formula; space group; system; functional; remark; result
zinc-blende Ge₀.₅Si₀.₅; -; Ca replacing Si, ordered structure, neutral charge state, off-center Ca, defect concentration 1×10²⁰ cm⁻³; HSE06 (partly with r²SCAN force constants) + T-matrix and Boltzmann transport; "the same calculation in r2SCAN missed its lab check; rough, as its electronic state depends on the k-points; the real, disordered material conducts heat much less well; rough, as it relaxed to another structure than r2SCAN's; that move may be an artifact of one k-point; rough, as its distortion may be an artifact of one k-point"; "average phonon-defect relaxation rate 1/τ at 0.5 THz, mass mismatch only 0.00026 ns⁻¹; average phonon-defect relaxation rate 1/τ at 1 THz, mass mismatch only 0.0044 ns⁻¹; average phonon-defect relaxation rate 1/τ at 1.5 THz, mass mismatch only 0.026 ns⁻¹; average phonon-defect relaxation rate 1/τ at 2 THz, mass mismatch only 0.11 ns⁻¹; average phonon-defect relaxation rate 1/τ at 3 THz, mass mismatch only 1.5 ns⁻¹; average phonon-defect relaxation rate 1/τ at 4 THz, mass mismatch only 1.3 ns⁻¹"
beta-Ga2O3; C2/m; C on Ga's site, tetrahedral Ga site, charge +1, C relaxed off the site, no free-carrier scattering, 1e20 defects/cm³; r²SCAN + T-matrix and Boltzmann transport; "this method missed its lab check on dopants that give free carriers; the longest shear waves are probably too slow"; average phonon-defect relaxation rate 1/τ at 1 THz, mass mismatch only 0.052 ns⁻¹
4H-SiC; P63mc; Ti on Si's site, 4H polytype, quasi-cubic (k) Si site, neutral, 1e20 defects/cm³; PBEsol (partly with r²SCAN force constants) + T-matrix and Boltzmann transport; "the same calculation in r2SCAN missed its lab check; from a small supercell, whose images affect the defect strongly"; "average phonon-defect relaxation rate 1/τ at 2 THz, mass mismatch only 0.044 ns⁻¹; average phonon-defect relaxation rate 1/τ at 3 THz, mass mismatch only 0.25 ns⁻¹; average phonon-defect relaxation rate 1/τ at 4 THz, mass mismatch only 0.96 ns⁻¹; average phonon-defect relaxation rate 1/τ at 6 THz, mass mismatch only 10 ns⁻¹; average phonon-defect relaxation rate 1/τ at 8 THz, mass mismatch only 57 ns⁻¹; average phonon-defect relaxation rate 1/τ at 12 THz, mass mismatch only 30 ns⁻¹"
ZnInGaO₄; No. 160; P replacing In, ordered approximant, net defect charge +2 e, 1×10²⁶ defects/m³, e-ph scattering omitted; HSE06 (partly with r²SCAN force constants) + T-matrix and Boltzmann transport; "the same calculation in r2SCAN missed its lab check on dopants that give free carriers; the real, disordered material conducts heat much less well"; "average phonon-defect relaxation rate 1/τ at 0.5 THz, mass mismatch only 0.0075 ns⁻¹; average phonon-defect relaxation rate 1/τ at 1 THz, mass mismatch only 0.11 ns⁻¹; average phonon-defect relaxation rate 1/τ at 1.5 THz, mass mismatch only 0.56 ns⁻¹; average phonon-defect relaxation rate 1/τ at 2 THz, mass mismatch only 1.4 ns⁻¹; average phonon-defect relaxation rate 1/τ at 3 THz, mass mismatch only 11 ns⁻¹; average phonon-defect relaxation rate 1/τ at 4 THz, mass mismatch only 24 ns⁻¹"
InP; -; H replacing P, defect charge +2, H in a relaxed off-site position, scattering by free carriers excluded, 1e20 defects per cm³; HSE06 (partly with r²SCAN force constants) + T-matrix and Boltzmann transport; the same calculation in r2SCAN missed its lab check on dopants that give free carriers; "average phonon-defect relaxation rate 1/τ at 0.5 THz, mass mismatch only 0.0030 ns⁻¹; average phonon-defect relaxation rate 1/τ at 1 THz, mass mismatch only 0.055 ns⁻¹; average phonon-defect relaxation rate 1/τ at 1.5 THz, mass mismatch only 0.38 ns⁻¹; average phonon-defect relaxation rate 1/τ at 2 THz, mass mismatch only 2.1 ns⁻¹; average phonon-defect relaxation rate 1/τ at 3 THz, mass mismatch only 2.4 ns⁻¹"
cubic diamond (C); -; substitutional W, 1×10^20 uncharged defects per cm³, each with 2 unpaired electrons; r²SCAN + T-matrix and Boltzmann transport; "this method missed its lab check; leaves out scattering by the defect's spin or reorientation"; "average phonon-defect relaxation rate 1/τ at 4 THz, mass mismatch only 26 ns⁻¹; average phonon-defect relaxation rate 1/τ at 6 THz, mass mismatch only 1400 ns⁻¹; average phonon-defect relaxation rate 1/τ at 8 THz, mass mismatch only 240 ns⁻¹; average phonon-defect relaxation rate 1/τ at 12 THz, mass mismatch only 75 ns⁻¹; average phonon-defect relaxation rate 1/τ at 16 THz, mass mismatch only 54 ns⁻¹; average phonon-defect relaxation rate 1/τ at 24 THz, mass mismatch only 76 ns⁻¹"
bixbyite In₂O₃; No. 206; Zr replacing In, 1 × 10²⁰ cm⁻³ defects in the +1 charge state on C2 indium sites, excluding phonon scattering by free carriers; PBEsol (partly with r²SCAN force constants) + T-matrix and Boltzmann transport; the same calculation in r2SCAN missed its lab check on dopants that give free carriers; "average phonon-defect relaxation rate 1/τ at 0.5 THz, mass mismatch only 0.00072 ns⁻¹; average phonon-defect relaxation rate 1/τ at 1 THz, mass mismatch only 0.011 ns⁻¹; average phonon-defect relaxation rate 1/τ at 1.5 THz, mass mismatch only 0.060 ns⁻¹; average phonon-defect relaxation rate 1/τ at 2 THz, mass mismatch only 0.21 ns⁻¹; average phonon-defect relaxation rate 1/τ at 3 THz, mass mismatch only 1.4 ns⁻¹; average phonon-defect relaxation rate 1/τ at 4 THz, mass mismatch only 5.1 ns⁻¹"
GaAs; -; H replacing As, 1×10²⁰ cm⁻³ defects in the -2 charge state, H displaced on relaxation into an interstitial–vacancy-like pair, without phonon–carrier scattering; r²SCAN + T-matrix and Boltzmann transport; "this method missed its lab check on dopants that give free carriers; rough, as an atom is too loosely held to be harmonic"; "average phonon-defect relaxation rate 1/τ at 0.5 THz, mass mismatch only 0.012 ns⁻¹; average phonon-defect relaxation rate 1/τ at 1 THz, mass mismatch only 0.19 ns⁻¹; average phonon-defect relaxation rate 1/τ at 1.5 THz, mass mismatch only 1.1 ns⁻¹; average phonon-defect relaxation rate 1/τ at 2 THz, mass mismatch only 5.3 ns⁻¹; average phonon-defect relaxation rate 1/τ at 3 THz, mass mismatch only 28 ns⁻¹; average phonon-defect relaxation rate 1/τ at 4 THz, mass mismatch only 11 ns⁻¹"
wurtzite ZnO; P63mc; Bi on Zn's site, charge +1, no free-carrier scattering, 1e20 defects/cm³; PBEsol (partly with r²SCAN force constants) + T-matrix and Boltzmann transport; the same calculation in r2SCAN missed its lab check on dopants that give free carriers; "average phonon-defect relaxation rate 1/τ at 1.5 THz, mass mismatch only 16 ns⁻¹; average phonon-defect relaxation rate 1/τ at 2 THz, mass mismatch only 120 ns⁻¹; average phonon-defect relaxation rate 1/τ at 3 THz, mass mismatch only 28 ns⁻¹; average phonon-defect relaxation rate 1/τ at 4 THz, mass mismatch only 24 ns⁻¹"
MgO; -; Co replacing Mg, defects of charge +1 at 1 × 10²⁰ cm⁻³, no scattering by free electrons or holes; PBEsol (partly with r²SCAN force constants) + T-matrix and Boltzmann transport; the same calculation in r2SCAN missed its lab check on dopants that give free carriers; "average phonon-defect relaxation rate 1/τ at 2 THz, mass mismatch only 0.24 ns⁻¹; average phonon-defect relaxation rate 1/τ at 3 THz, mass mismatch only 1.7 ns⁻¹; average phonon-defect relaxation rate 1/τ at 4 THz, mass mismatch only 9.3 ns⁻¹; average phonon-defect relaxation rate 1/τ at 6 THz, mass mismatch only 150 ns⁻¹; average phonon-defect relaxation rate 1/τ at 8 THz, mass mismatch only 34 ns⁻¹; average phonon-defect relaxation rate 1/τ at 12 THz, mass mismatch only 17 ns⁻¹"
Ge; -; substitutional vanadium, defect density 1e20 cm-3, -1 charge state, 2 unpaired spins, electron-phonon scattering not included; HSE06 (partly with r²SCAN force constants) + T-matrix and Boltzmann transport; "the same calculation in r2SCAN missed its lab check on dopants that give free carriers; leaves out scattering by the defect's spin or reorientation; from a small supercell, whose images affect the defect strongly"; "average phonon-defect relaxation rate 1/τ at 0.5 THz, mass mismatch only 0.00093 ns⁻¹; average phonon-defect relaxation rate 1/τ at 1 THz, mass mismatch only 0.016 ns⁻¹; average phonon-defect relaxation rate 1/τ at 1.5 THz, mass mismatch only 0.10 ns⁻¹; average phonon-defect relaxation rate 1/τ at 2 THz, mass mismatch only 0.74 ns⁻¹; average phonon-defect relaxation rate 1/τ at 3 THz, mass mismatch only 3.7 ns⁻¹; average phonon-defect relaxation rate 1/τ at 4 THz, mass mismatch only 3.0 ns⁻¹"
α-Al₂O₃; No. 167; Pt replacing Al, defects of charge +1 at 1 × 10²⁰ cm⁻³, no scattering by free electrons or holes; r²SCAN + T-matrix and Boltzmann transport; this method missed its lab check on dopants that give free carriers; "average phonon-defect relaxation rate 1/τ at 2 THz, mass mismatch only 5.0 ns⁻¹; average phonon-defect relaxation rate 1/τ at 3 THz, mass mismatch only 91 ns⁻¹; average phonon-defect relaxation rate 1/τ at 4 THz, mass mismatch only 570 ns⁻¹; average phonon-defect relaxation rate 1/τ at 6 THz, mass mismatch only 82 ns⁻¹; average phonon-defect relaxation rate 1/τ at 8 THz, mass mismatch only 69 ns⁻¹; average phonon-defect relaxation rate 1/τ at 12 THz, mass mismatch only 43 ns⁻¹"
wurtzite AlN; P63mc; Ti on Al's site, neutral, 1 unpaired electron, 1e20 defects/cm³; PBEsol (partly with r²SCAN force constants) + T-matrix and Boltzmann transport; "the same calculation in r2SCAN missed its lab check; leaves out scattering by the defect's spin or reorientation; the force constants are rough; sensitive to a small gap between the defect's levels"; "average phonon-defect relaxation rate 1/τ at 2 THz, mass mismatch only 0.087 ns⁻¹; average phonon-defect relaxation rate 1/τ at 3 THz, mass mismatch only 0.52 ns⁻¹; average phonon-defect relaxation rate 1/τ at 4 THz, mass mismatch only 2.1 ns⁻¹; average phonon-defect relaxation rate 1/τ at 6 THz, mass mismatch only 30 ns⁻¹; average phonon-defect relaxation rate 1/τ at 8 THz, mass mismatch only 35 ns⁻¹; average phonon-defect relaxation rate 1/τ at 12 THz, mass mismatch only 28 ns⁻¹"